La2Cu2SbP (P-6m2)
functional: HSE06 hybrid DFT
remark: doubtful: it includes the strain energy of another functional's geometry
formation energy: -0.99 eV/atom

RbCsMgBrCl3 (I4mm)
functional: r2SCAN meta-GGA
formation energy: -2.21 eV/atom

BaGa4Si3 (P4/mmm)
functional: DFT (PBEsol)
formation energy: -0.17 eV/atom

CuSi2 (Fm-3m)
functional: RPA@PBEsol
remark: doubtful: it includes the strain energy of another functional's geometry
formation energy: 0.29 eV/atom

PdAlTe4 (C2/m)
functional: optB88-vdW
formation energy: -0.31 eV/atom

Ti2VNi (P4/mmm)
functional: PET-OMat-S (machine-learned potential)
formation energy: -0.20 eV/atom

Cu5Si (Cmmm)
functional: r2SCAN+D3(BJ)-ATM
formation energy: -0.05 eV/atom

MoRh (Cmmm)
functional: HSE06 hybrid DFT
formation energy: -0.23 eV/atom

SiGe5 (P-4m2)
functional: SOGGA
formation energy: 0.01 eV/atom

NaSrCO3F (P-6m2)
functional: PBEsol+D3
remark: doubtful: it includes the strain energy of another functional's geometry
formation energy: -2.42 eV/atom

RbY2AgS4 (P-6m2)
functional: HSE06 hybrid DFT
formation energy: -1.78 eV/atom

Zn2RuGa3 (R-3m)
functional: DFT (PBEsol)
formation energy: -0.05 eV/atom

Ag2SnS2Se (Cmc21)
functional: PET-OMat-S (machine-learned potential)
formation energy: -0.25 eV/atom

Zr4PdAu (P4/mmm)
functional: DFT (PBEsol)
formation energy: -0.47 eV/atom

PbHgSe2 (P3m1)
functional: DFT (PBEsol)
formation energy: -0.24 eV/atom

LaCu2GeSi (I4mm)
functional: DFT (PBEsol)
formation energy: -0.62 eV/atom

Na2Hg2TeSe (C2/m)
functional: optB88-vdW
remark: doubtful: it includes the strain energy of another functional's geometry
formation energy: -0.52 eV/atom

NbRuPt2 (P4/mmm)
functional: HSE06 hybrid DFT
formation energy: -0.67 eV/atom

Ta3Nb2Ag (P4/mmm)
functional: SevenNet-l3i5 (machine-learned potential)
remark: doubtful: it relaxed to a cell whose proportions differ from the given one's by over 8%
formation energy: 0.08 eV/atom

CsNCO (R3m)
functional: SevenNet-0 (machine-learned potential)
formation energy: -1.06 eV/atom

cubic titanium(IV) sulfide
functional: r2SCAN meta-GGA
formation energy: -1.51 eV/atom
expt.: TiS2 (hexagonal, P-3m1): formation enthalpy -407.1 kJ/mol, or -1.406 eV/atom (298 K)

Ti3VC2Sn2 (P3m1)
functional: PET-OMAD-S (machine-learned potential)
formation energy: -0.73 eV/atom

Mg6AgGa (I4/mmm)
functional: optB86b-vdW
formation energy: -0.08 eV/atom

Rb2KCu3Cl6 (C2/m)
functional: r2SCAN meta-GGA
formation energy: -1.36 eV/atom

Pt2CuAl (P4/mmm)
functional: DFT-LDA
formation energy: -0.75 eV/atom

Si5Ge3Sn2 (R3m)
functional: r2SCAN+rVV10+SOC
formation energy: 0.09 eV/atom

PtAuBi3 (P21/m)
functional: GAM
remark: doubtful: it relaxed to a cell whose proportions differ from the given one's by over 8%
formation energy: -0.10 eV/atom

InBPAs (Pmm2)
functional: PBEsol+D3(BJ)
remark: doubtful: it includes the strain energy of another functional's geometry
formation energy: 0.07 eV/atom

NaLi2Se2S7 (Imm2)
functional: MS1
remark: doubtful: it includes the strain energy of another functional's geometry
formation energy: -0.41 eV/atom

SrCu2Te2 (P-3m1)
functional: DFT-LDA
formation energy: -0.65 eV/atom

GaAlBP3 (Imm2)
functional: HSE06 hybrid DFT
formation energy: -0.35 eV/atom

Ta3NbW2Ag2 (Pmm2)
functional: r2SCAN meta-GGA
formation energy: 0.21 eV/atom